DFT results

When near-interface V_N in a SiO$_2$/Si$_3$N$_4$ stack (3-coordinated site (all Si) in amorphous Si$_3$N$_4$, 3.6 Å away from interface 2) is calculated with HSE06 (remark: one site in one model; this method missed its lab check), the Fermi level above the amorphous Si$_3$N$_4$ VBM at which charge states 0 and -1 have equal formation energy is 2.92 eV, the E$_c$ − E(0/-1), amorphous Si$_3$N$_4$ is 1.53 eV, the Fermi level above the amorphous SiO$_2$ VBM at which charge states 0 and -1 have equal formation energy is 5.25 eV and the E$_c$ − E(0/-1), amorphous SiO$_2$ is 2.22 eV.